{"compound": "K₂AuBr₄", "space_group": "P4/mmm", "system": "neutral Au on the Br site, 28-atom cell", "method": "r2SCAN", "density of states within about 0.4 eV of the Fermi energy [states/eV per atom]": 0.172}
{"compound": "La3Pt2NiZnSn2", "space_group": "Amm2", "system": "(010) surface, 12.9 Å film", "method": "HSEsol", "remark": "doubtful: it includes the strain energy of another functional's geometry", "surface energy per unit area [J m-2]": 1.16}